Simulation summary

When interstitial Cu at the Ga core of the Lomer edge dislocation in GaAs (space group F-43m) (Burgers vector 1/2⟨110⟩, line along ⟨110⟩, glide plane (001), core structure: 5/7 ring, one defect per 16.0 Å of line) is calculated with HSE06 on r2SCAN geometries (remark: the same calculation in r2SCAN missed its lab check in Si; includes the potential of a charged line, which depends on the cell; the crystal between the cell's cores is strongly sheared), the dislocation binding energy of the defect with charge +1, positive if attractive is 0.81 eV. We ran DFT (r2SCAN) on Ag interstitial at the Lomer dislocation in Si (space group Fd-3m) (Burgers vector 1/2⟨110⟩, line along ⟨110⟩, glide plane (001), core structure: 5/7 ring, one defect per 15.4 Å of line) (remark: this method missed its lab check; the crystal between the cell's cores is strongly sheared) and found that its E_b to the dislocation (E_b > 0 attractive), E_F − E_VBM = 0.21 eV is 1.28 eV and its E_b to the dislocation (E_b > 0 attractive), E_F − E_VBM = 0.54 eV is 1.35 eV. We ran DFT (r2SCAN) on He_i at the 30° C-core Shockley partial in the basal plane of CSi (space group P63mc) (4H polytype, Burgers vector 1/3⟨1-100⟩, line along ⟨11-20⟩, glide plane (0001), core structure: glide set, with its core atoms paired along the line, one defect per 12.3 Å of line) (remark: this method missed its lab check in Si) and found that its E_b to the dislocation (E_b > 0 attractive), E_F − E_VBM = 0.44 eV is 1.29 eV and its E_b to the dislocation (E_b > 0 attractive), E_F − E_VBM = 1.85 eV is 1.29 eV. We ran HSE06 on r2SCAN geometries on Ti substituting for Al at a mixed (a+c) threading dislocation in AlN (space group P63mc) (Burgers vector 1/3⟨11-23⟩, line along [0001], glide plane (1-100), lowest core structure found, one defect per 10.0 Å of line) (remark: the same calculation in r2SCAN missed its lab check in Si; may not be converged with the cell's size) and found that its dislocation binding energy of the defect with charge +1, positive if attractive is 1.00 eV, its dislocation binding energy of the defect with charge 0, positive if attractive is 1.40 eV and its dislocation binding energy of the defect with charge -1, positive if attractive is 2.77 eV. When O_i at a pure-edge threading dislocation with b = 1/3⟨11-20⟩ in GaN (space group P63mc) (Burgers vector 1/3⟨11-20⟩, line along [0001], glide plane (1-100), core structure: 5/7 ring, one defect per 10.4 Å of line) is calculated with DFT (r2SCAN) (remark: this method missed its lab check in Si), the dislocation binding energy of the defect with charge 0, positive if attractive is 4.20 eV. When 30° Shockley partial dislocation with an He interstitial in Ge (space group Fd-3m) (Burgers vector 1/6⟨112⟩, line along ⟨110⟩, glide plane (111), core structure: glide set, with its core atoms paired along the line, one defect per 16.1 Å of line) is calculated with HSE06 on r2SCAN geometries (remark: the same calculation in r2SCAN missed its lab check in Si; an electronic state is unsure), the dislocation binding energy of the defect with charge 0, positive if attractive is 0.55 eV.